{"compound": "diamond cubic Si", "space_group": "Fd-3m", "system": "Ga on Si's site next to Sn on Si's site, charge 0, spin 1/2, about C3v symmetry, nucleus: Si with 3 Si at 2.34 to 2.35 Å and 1 Sn at 2.53 Å, 2.53 Å from the atom with the most spin, mean of 3 alike", "method": "DD-PBE0 on HSE06 geometries", "remark": "probably depends on the cell's size", "spin density integrated over the atom's Voronoi cell [electrons]": 0.024}